Simulation summary

With r²SCAN, we obtain for polar orthorhombic (Pca21) ZrO2 with Sc on 12.5% of the cation sites and compensating vacancies on 3.12% of the O sites (film constrained in plane to the (001) net of the polar phase, biaxially strained by +2%, own lowest-energy orientation, alloy modeled by one Zr28Sc4O62 SQS) (remark: not checked against measurements) a minimum pseudocubic lattice parameter of 5.021 Å, a pseudocubic lattice parameter b_pc, with a_pc ≤ b_pc ≤ c_pc of 5.175 Å and a length of the longest pseudocubic cell edge of 5.356 Å.
With r²SCAN, we obtain for Gd:HfO2 in the antipolar Pbca phase, 6.25 cation% Gd, with compensating V_O on 1.56% of O sites (film constrained in plane to the (111) net of the polar phase, biaxially strained by +1%, own lowest-energy orientation, alloy modeled by one Hf30Gd2O63 SQS) (remark: not checked against measurements) a minimum pseudocubic lattice parameter of 5.082 Å, a pseudocubic lattice parameter b_pc, with a_pc ≤ b_pc ≤ c_pc of 5.108 Å and a length of the longest pseudocubic cell edge of 5.262 Å.
With r²SCAN, we obtain for polar orthorhombic (Pca21) Hf0.5Zr0.5O2 with Y on 12.5% of the cation sites and compensating vacancies on 3.12% of the O sites (film constrained in plane to the (111) net of the polar phase, biaxially strained by 0%, own lowest-energy orientation, alloy modeled by one Hf14Zr14Y4O62 SQS) (remark: not checked against measurements) a minimum pseudocubic lattice parameter of 5.099 Å, a pseudocubic lattice parameter b_pc, with a_pc ≤ b_pc ≤ c_pc of 5.147 Å and a length of the longest pseudocubic cell edge of 5.264 Å.
With LDA, we obtain for Mg:HfO2 in the antipolar Pbca phase, 6.25 cation% Mg, with compensating V_O on 3.12% of O sites (film constrained in plane to the (001) net of the polar phase, biaxially strained by -2%, own lowest-energy orientation, alloy modeled by one Hf30Mg2O62 SQS) (remark: not checked against measurements) a minimum pseudocubic lattice parameter of 4.882 Å, a pseudocubic lattice parameter b_pc, with a_pc ≤ b_pc ≤ c_pc of 5.052 Å and a length of the longest pseudocubic cell edge of 5.167 Å.
Calculations on Ga:Hf0.75Zr0.25O2 in the antipolar Pbca phase, 12.5 cation% Ga, with compensating V_O on 3.12% of O sites (fully relaxed, single Hf21Zr7Ga4O62 SQS) with r2SCAN+rVV10 (remark: not checked against measurements) yield a minimum pseudocubic lattice parameter of 4.987 Å, a pseudocubic lattice parameter b_pc, with a_pc ≤ b_pc ≤ c_pc of 5.040 Å and a length of the longest pseudocubic cell edge of 5.186 Å.
Calculations on antipolar orthorhombic Hf0.5Zr0.5O2 (space group Pbca) in which scandium substitutes for 6.25% of the cations and chlorine for 3.12% of the anions (fully relaxed, single Hf15Zr15Sc2O62Cl2 SQS) with r2SCAN+rVV10 (remark: not checked against measurements) yield a minimum pseudocubic lattice parameter of 5.036 Å, a pseudocubic lattice parameter b_pc, with a_pc ≤ b_pc ≤ c_pc of 5.092 Å and a length of the longest pseudocubic cell edge of 5.267 Å.
With r²SCAN, we obtain for polar orthorhombic (Pca21) HfO2 with Be on 3.12% of the cation sites and compensating vacancies on 1.56% of the O sites (film constrained in plane to the (111) net of the polar phase, biaxially strained by -2%, own lowest-energy orientation, alloy modeled by one Hf31BeO63 SQS) (remark: not checked against measurements) a minimum pseudocubic lattice parameter of 5.006 Å, a pseudocubic lattice parameter b_pc, with a_pc ≤ b_pc ≤ c_pc of 5.007 Å and a length of the longest pseudocubic cell edge of 5.204 Å.
Calculations on Al:HfO2 in the antipolar Pbca phase, 12.5 cation% Al, with compensating V_O on 3.12% of O sites (film constrained in plane to the (001) net of the polar phase, biaxially strained by -2%, own lowest-energy orientation, alloy modeled by one Hf28Al4O62 SQS) with LDA (remark: not checked against measurements) yield a minimum pseudocubic lattice parameter of 4.838 Å, a pseudocubic lattice parameter b_pc, with a_pc ≤ b_pc ≤ c_pc of 5.017 Å and a length of the longest pseudocubic cell edge of 5.079 Å.
With r2SCAN+rVV10, we obtain for antipolar o-ZrO2 (Pbca) with 3.12% of cation sites occupied by Mg and 6.25% by Nb (fully relaxed, single Zr29Nb2MgO64 SQS) (remark: not checked against measurements) a minimum pseudocubic lattice parameter of 5.016 Å, a pseudocubic lattice parameter b_pc, with a_pc ≤ b_pc ≤ c_pc of 5.072 Å and a length of the longest pseudocubic cell edge of 5.246 Å.
Calculations on the non-polar Pbcn phase of HfO2 with 3.12% of the cations replaced by Ca and 6.25% by Nb (fully relaxed, single Hf29Nb2CaO64 SQS) with LDA (remark: not checked against measurements) yield a minimum pseudocubic lattice parameter of 4.883 Å, a pseudocubic lattice parameter b_pc, with a_pc ≤ b_pc ≤ c_pc of 5.146 Å and a length of the longest pseudocubic cell edge of 5.647 Å.
With r²SCAN, we obtain for antipolar orthorhombic ZrO2 (Pbca) with 12.5 cat.% Y, 6.25 cat.% Ge and charge-compensating oxygen vacancies (3.12% of O sites) (fully relaxed, single Zr26Y4Ge2O62 SQS) (remark: not checked against measurements) a minimum pseudocubic lattice parameter of 5.101 Å, a pseudocubic lattice parameter b_pc, with a_pc ≤ b_pc ≤ c_pc of 5.129 Å and a length of the longest pseudocubic cell edge of 5.260 Å.
Calculations on HfO2:La,V (6.25 and 6.25 cat%, respectively) in the monoclinic P21/c phase (fully relaxed, single Hf28La2V2O64 SQS) with HSE06 (remark: not checked against measurements) yield a minimum pseudocubic lattice parameter of 5.147 Å, a pseudocubic lattice parameter b_pc, with a_pc ≤ b_pc ≤ c_pc of 5.163 Å and a length of the longest pseudocubic cell edge of 5.391 Å.
With r²SCAN, we obtain for Ba/Ta co-doped tetragonal HfO2 (P42/nmc) with 6.25% Ba and 12.5% Ta on the cation sites (fully relaxed, single Hf26Ta4Ba2O64 SQS) (remark: not checked against measurements; the tetragonal cell is distorted, and is tetragonal only on average) a minimum pseudocubic lattice parameter of 5.121 Å, a pseudocubic lattice parameter b_pc, with a_pc ≤ b_pc ≤ c_pc of 5.154 Å and a length of the longest pseudocubic cell edge of 5.227 Å.
Calculations on gadolinium and fluorine co-doped monoclinic Hf0.5Zr0.5O2 (P21/c) with cation-site and anion-site dopant fractions of 12.5% and 6.25% respectively (fully relaxed, single Hf14Zr14Gd4O60F4 SQS) with HSE06 (remark: not checked against measurements) yield a minimum pseudocubic lattice parameter of 5.210 Å, a pseudocubic lattice parameter b_pc, with a_pc ≤ b_pc ≤ c_pc of 5.219 Å and a length of the longest pseudocubic cell edge of 5.367 Å.
Calculations on HfO2:Ca,Ta (3.12 and 6.25 cat%, respectively) in the monoclinic P21/c phase (fully relaxed, single Hf29Ta2CaO64 SQS) with r²SCAN (remark: not checked against measurements) yield a minimum pseudocubic lattice parameter of 5.113 Å, a pseudocubic lattice parameter b_pc, with a_pc ≤ b_pc ≤ c_pc of 5.182 Å and a length of the longest pseudocubic cell edge of 5.293 Å.
Calculations on ZrO2:Sn (Pca2₁, Sn on 6.25% of cation sites) (film constrained in plane to the (001) net of the polar phase, biaxially strained by +2%, own lowest-energy orientation, alloy modeled by one Zr30Sn2O64 SQS) with r²SCAN (remark: not checked against measurements) yield a minimum pseudocubic lattice parameter of 5.021 Å, a pseudocubic lattice parameter b_pc, with a_pc ≤ b_pc ≤ c_pc of 5.169 Å and a length of the longest pseudocubic cell edge of 5.403 Å.
Calculations on antipolar orthorhombic (Pbca) HfO2 with Ce on 12.5% of the cation sites (clamped to the polar phase's (001) plane at +2% biaxial strain, in its own lowest orientation, one quasi-random Hf28Ce4O64 cell) with GGA-PBEsol (remark: not checked against measurements) yield a minimum pseudocubic lattice parameter of 4.972 Å, a pseudocubic lattice parameter b_pc, with a_pc ≤ b_pc ≤ c_pc of 5.173 Å and a length of the longest pseudocubic cell edge of 5.371 Å.
With r2SCAN+rVV10, we obtain for polar orthorhombic (Pca21) Hf0.5Zr0.5O2 with Sc on 12.5% of the cation sites and compensating vacancies on 3.12% of the O sites (film constrained in plane to the (111) net of the polar phase, biaxially strained by 0%, own lowest-energy orientation, alloy modeled by one Hf14Zr14Sc4O62 SQS) (remark: not checked against measurements) a minimum pseudocubic lattice parameter of 5.048 Å, a pseudocubic lattice parameter b_pc, with a_pc ≤ b_pc ≤ c_pc of 5.089 Å and a length of the longest pseudocubic cell edge of 5.214 Å.
With r2SCAN+rVV10, we obtain for P42/nmc tetragonal HfO2, Sc on 12.5% of cation sites, compensating O vacancies on 3.12% of O sites (film constrained in plane to the (001) net of the polar phase, biaxially strained by 0%, own lowest-energy orientation, alloy modeled by one Hf28Sc4O62 SQS) (remark: not checked against measurements; the tetragonal cell is distorted, and is tetragonal only on average) a minimum pseudocubic lattice parameter of 5.030 Å, a pseudocubic lattice parameter b_pc, with a_pc ≤ b_pc ≤ c_pc of 5.058 Å and a length of the longest pseudocubic cell edge of 5.204 Å.
Calculations on ZrO2 with the antipolar Pbca structure (coherent with the (011) plane of the polar phase at +3% biaxial strain, in its own most stable orientation) with GGA-PBEsol (remark: not checked against measurements) yield a minimum pseudocubic lattice parameter of 5.027 Å, a pseudocubic lattice parameter b_pc, with a_pc ≤ b_pc ≤ c_pc of 5.100 Å and a length of the longest pseudocubic cell edge of 5.415 Å.
With r²SCAN, we obtain for tetragonal (P42/nmc) HfO2 with Mg on 3.12% of the cation sites and Mo on 3.12% of the cation sites (stress-free, one quasi-random Hf30MgMoO64 cell) (remark: not checked against measurements) a minimum pseudocubic lattice parameter of 5.061 Å, a pseudocubic lattice parameter b_pc, with a_pc ≤ b_pc ≤ c_pc of 5.065 Å and a length of the longest pseudocubic cell edge of 5.206 Å.
With r2SCAN+rVV10, we obtain for Lu:HfO2 in the antipolar Pbca phase, 6.25 cation% Lu, with compensating V_O on 1.56% of O sites (film constrained in plane to the (111) net of the polar phase, biaxially strained by 0%, own lowest-energy orientation, alloy modeled by one Hf30Lu2O63 SQS) (remark: not checked against measurements) a minimum pseudocubic lattice parameter of 5.008 Å, a pseudocubic lattice parameter b_pc, with a_pc ≤ b_pc ≤ c_pc of 5.076 Å and a length of the longest pseudocubic cell edge of 5.228 Å.
Calculations on ZrO2:Sr,Nb (3.12 and 6.25 cat%, respectively) in the monoclinic P21/c phase (fully relaxed, single Zr29Nb2SrO64 SQS) with r2SCAN+rVV10 (remark: not checked against measurements) yield a minimum pseudocubic lattice parameter of 5.130 Å, a pseudocubic lattice parameter b_pc, with a_pc ≤ b_pc ≤ c_pc of 5.240 Å and a length of the longest pseudocubic cell edge of 5.284 Å.
Calculations on antipolar orthorhombic HfO2 (Pbca) with 6.25 cat.% Y, 6.25 cat.% Gd and charge-compensating oxygen vacancies (3.12% of O sites) (fully relaxed, single Hf28Y2Gd2O62 SQS) with LDA (remark: not checked against measurements) yield a minimum pseudocubic lattice parameter of 5.018 Å, a pseudocubic lattice parameter b_pc, with a_pc ≤ b_pc ≤ c_pc of 5.065 Å and a length of the longest pseudocubic cell edge of 5.162 Å.